When the band of the O-H stretch of OH bonded to two Zn (one mode per cell) at the reacting site before the step O-H* + SiH3(NiPr2) → O-SiH3* + HNiPr2 on amorphous InGaZnO4 surface model (OH coverage = 6.9 nm⁻²) (1.2 nm² cell) is calculated with rev-vdW-DF2 (remark: such values missed their lab check in r2SCAN+rVV10; one small patch, and a learned potential made the glass), the harmonic wavenumber is 3506 cm-1.
When an As vacancy near the interface of pseudomorphic Al0.25Ga0.75As on GaAs(001) (7.8 Å into the Al0.25Ga0.75As from interface 2, at a site bonded to 1 Al + 3 Ga) is calculated with HISS (remark: one site in one model; a metastable level in HSE06; not converged with the cell's size; the same calculation in HSE06 missed its lab check), the transition level above valence band of GaAs (-1/-2) is 1.36 eV and the transition level above valence band of GaAs (-2/-3) is 1.30 eV.
We ran DFT (r2SCAN) on IrAl3 (P63/mmc, no. 194) (Na3As-type structure, in shear on (0001) along [-12-10], other stresses relaxed) and found that its stiffness of the softest long-wavelength acoustic wave (at 17.5% shear strain) is 20.0 GPa.
When In-site Pt in ordered In0.25Al0.75P (P-43m, no. 215) (an ordered alloy) is calculated with r2SCAN with HSE06 band edges (remark: such peaks were too low in GaN), the emission peak if radiative (hole capture at charge -1) is 1.19 eV.
When the gas-phase dissociative electron attachment e⁻ + ScEt2(NH2) → ScEt2 + NH2⁻ is calculated with CCSD(T)//ωB97X-D3(BJ) (remark: not checked against measurements), the thermochemical threshold energy at 0 K is 3.87 eV.
When a Br atom (bonded to Ta; Br-Ta 2.48 Å; one of 4 alike) of intact adsorbed TaBr5 on α-cristobalite SiO2(101) with 4.9 Q³ silanols/nm² (coverage 0.61 per nm²) is calculated with r2SCAN ΔSCF on r2SCAN+rVV10 geometries (remark: its lab check passed, but had no case like this), the core-level Br 3d5/2 binding energy (from the vacuum level of the adsorbate-free surface, calibrated to one measured line) is 74.64 eV.
When a Ga atom (with a share of the trapped electrons; neighbours O at 1.89, 1.93 and 1.94 Å; nearest metal Zn at 2.47 Å; 1.49 Å from the defect) at an O vacancy (charge 0; the missing O was bonded to 1 Ga and 2 Zn; nearest metals Ga at 1.5 Å, Zn at 1.5 Å, Zn at 2.1 Å, Ga at 3.2 Å and Zn at 3.4 Å) in amorphous gallium zinc oxide with an atomic Ga:Zn ratio of 1:2 is calculated with LAK on r2SCAN geometries (remark: such values missed their lab check; a learned potential made the glass; the sign means little, as η is near 1), the quadrupole coupling C_Q of ⁷¹Ga is 18.2 MHz and the field-gradient asymmetry η is 0.96.
When the reaction Al(CH3)2Cl* → Al(CH3)Cl* + CH3* on Al/Ni-terminated NiAl(110) precovered with 3.0 (EtCp) per nm² (1.64 nm² cell) is calculated with RPBE//rev-vdW-DF2 (remark: it binds differently on the clean surface; the clean surface's cell may differ in width), the energy of the transition state less that on the clean surface, both relative to the gas is 1.62 eV.
We ran LAK on r2SCAN geometries on a Zn atom (bonded to 4 O; 3.05 Å from the defect) at an O vacancy holding one H (charge -1; as H on metal; the missing O was bonded to 2 In and 2 Zn; nearest metals In at 1.9 Å, Zn at 2.1 Å, Zn at 2.1 Å, In at 2.2 Å and Zn at 3.5 Å) in amorphous indium zinc oxide with an atomic In:Zn ratio of 1:2 (remark: such values missed their lab check; a learned potential made the glass; it may ionize in a larger cell; metals trap two of the electrons, and in HSE06 such forms are almost never as stable as charge +1) and found that its quadrupole coupling C_Q of ⁶⁷Zn is 25.0 MHz.
We ran r2SCAN+rVV10 on S-doped wurtzite ZnO (8.33% anion substitution) (stress-free, Zn48O44S4 cell) and found that its effective coordination number of Zn is 3.8, its mean bond length of Zn is 1.982 Å, its effective coordination number of O is 4.0, its mean bond length of O is 1.973 Å, its effective coordination number of S is 4.0 and its mean bond length of S is 2.277 Å.
We ran transition-state theory on rev-vdW-DF2 with r2SCAN+rVV10's prefactor on single-atom Pb on monolayer h-BN (remark: the same calculation in r2SCAN+rVV10 missed its lab check on barriers; the search for paths was incomplete; a saddle lies slightly off the traced path; only a scale, as the barrier is under 3 kT) and found that its rate per path of hopping in the easiest direction (400 °C) is 9.8e+10 s⁻¹.
When an O vacancy with added N near the interface of amorphous HfO2 on amorphous InGa3Zn2O8 (0.1 Å into the amorphous HfO2 from interface 2) is calculated with hybrid DFT (HSE06) (remark: one site in one model; the passivant doesn't stay bonded at the defect; the defect moves or rebonds away from this site; includes a wider rearrangement of the stack; its depth differs with its charge; this method missed its lab check), the transition level above valence band of amorphous InGa3Zn2O8 (+5/+4) is 1.29 eV.
When gaseous Hf(NMe2) (name: (dimethylamido)hafnium) is calculated with binary-encounter-Bethe (BEB) theory on G0W0 levels//ωB97X-D3(BJ) (remark: not checked against measurements), the peak total electron-impact ionization cross section is 15.9 Å² and the electron energy at the peak of the ionization cross section is 59 eV.
We ran HISS on C on Si's site near the interface of SiO2 on Si3N4 (1.8 Å into the amorphous SiO2 from interface 2, at a site bonded to 1 N + 3 O, Fermi level at the VBM of amorphous Si3N4, against graphite and Si) (remark: one site in one model; includes a wider rearrangement of the stack; not checked against measurements) and found that its formation energy (charge 0) is 4.20 eV.
We ran r2SCAN+rVV10 on wurtzite AlN with 8.33% B and 8.33% Y on the cation sublattice (stress-free, one quasi-random Al40B4Y4N48 cell, uniform polarization reversal through the layered hexagonal structure) and found that its volume per cation site (at the transition state) is 20.25 Å³, its c/a ratio (at the transition state) is 1.304 and its calculated band gap (at the transition state) is 3.08 eV.
We ran DFT (LDA) on polar Pca2₁ HfO2 containing In on 6.25% of cation sites together with compensating O-site vacancies on 1.56% of O sites ((001) film at 0% biaxial strain, one quasi-random Hf30In2O63 cell, uniform polarization reversal with oxygen crossing the cation planes, through Pbcm) (remark: the same calculation in r2SCAN+rVV10 missed its lab check; real films switch at far lower fields) and found that its intrinsic coercive field from the path's steepest slope (forward) is 21.7 MV/cm and its intrinsic coercive field from the path's steepest slope (backward) is 19.6 MV/cm.
When the etch step *TiCl2 + HCl(g) → *TiCl2-Cl + H (on 1 O) (HCl splitting its H-Cl bond; once the site has reacted with 2 HCl) on bare anatase TiO2(001) (1.28 nm² cell) is calculated with ωB97M-V//r2SCAN+rVV10 (remark: not checked against measurements; the reference surface relaxed to a lower form; the surface is metastable, as it has a lower form), the activation barrier (from the adsorbed state) is 0.18 eV, the transition-state energy (relative to the separated reactants) is -0.10 eV, the reverse barrier is 0.68 eV and the overall barrier (largest rise from any state to a later one) is 0.18 eV.
When the tetragonal (P42/nmc) phase of ZrO2 with cation-site Al on 6.25% of cation sites and anion-site Cl on 3.12% of anion sites (stress-free, one quasi-random Zr30Al2O62Cl2 cell) is calculated with DFT (LDA) (remark: the same calculation in r2SCAN+rVV10 missed its lab check), the mean static permittivity (at fixed strain) is 39.5, the lowest principal static permittivity (at fixed strain) is 19.7, the middle principal static permittivity (at fixed strain) is 47.1 and the highest principal static permittivity (at fixed strain) is 51.6.
We ran rev-vdW-DF2 on atomic P on the Si/Ti-terminated TiSi(210) surface (axes b < c < a, 1.0 P atoms/nm², most stable site) (remark: this method missed its lab check on pure metals) and found that its adsorption energy (P taken from gaseous PH3 minus 3/2 H2, negative if exothermic) is -1.10 eV.
We ran hybrid DFT (HSE06) on Zn-site Pt in ZnO (charge -1, spin 1/2, about Cs symmetry, nucleus: Zn with 4 O at 1.95 to 2.02 Å, 3.73 Å from the atom with the most spin) and found that its quadrupole coupling eQVzz/h of ⁶⁷Zn is 9.88 MHz, its field-gradient asymmetry η is 0.44, its net spin on the atom (in its Voronoi cell) is 0.007 electrons, its net s spin on the atom (in its PAW sphere) is 0.002 electrons, its net p spin on the atom (in its PAW sphere) is 0.002 electrons and its net d spin on the atom (in its PAW sphere) is 0.002 electrons.
We ran DFT (r2SCAN) on Nb_Mg-doped MgZnO2 (Pmc2_1, 3.12% of Mg sites, 6.6×10^20 cm^-3) (ordered alloy, periodic array of neutral dopants, at the undoped r2SCAN lattice, no spin-orbit coupling) (remark: not checked against measurements) and found that its magnetic moment per dopant is 2.01 μB, its magnetic moment on Nb is 1.48 μB and its magnetic moment on Nb's neighbors is 0.11 μB.
We ran detailed balance with unit sticking on RPBE//rev-vdW-DF2 on CH3CCH(ads) on Ni2Al3(10-11) with Al termination (remark: the same calculation in rev-vdW-DF2 missed its lab check on binding energies) and found that its log10 of the desorption rate constant in s⁻¹ (200 °C) is -1.8, its log10 of the desorption rate constant in s⁻¹ (300 °C) is 1.6 and its log10 of the desorption rate constant in s⁻¹ (400 °C) is 3.9.
We ran hybrid DFT (HSE06) on In-site Si paired with a P-site vacancy in InP (in its lowest form at each charge) (remark: the pair may not be bound) and found that its change in formation energy at a hydrostatic volume change of -1.5% (charge +2, Fermi level at the valence band top) is -23 meV, its change in formation energy at a hydrostatic volume change of +1.5% (charge +2, Fermi level at the valence band top) is 5 meV, its change in formation energy at -2% biaxial strain in the (001) plane in the most favourable orientation (charge +2, Fermi level at the valence band top) is 82 meV, its change in formation energy at +2% biaxial strain in the (001) plane in the most favourable orientation (charge +2, Fermi level at the valence band top) is 232 meV, its change in formation energy at -1% strain under uniaxial stress along [110] in the most favourable orientation (charge +2, Fermi level at the valence band top) is 80 meV and its change in formation energy at +1% strain under uniaxial stress along [110] in the most favourable orientation (charge +2, Fermi level at the valence band top) is 48 meV.
When Bi on Sb's site in orthorhombic Sb2Se3 (Pnma) (on the 4c site with 6 Se neighbours at a mean 2.95 Å) is calculated with hybrid DFT (HSE06) (remark: spin-orbit coupling matters here, and is left out; a charge may not be stable), the transition level above valence band (+2/0) is 0.16 eV and the transition level below conduction band (+2/0) is 1.28 eV.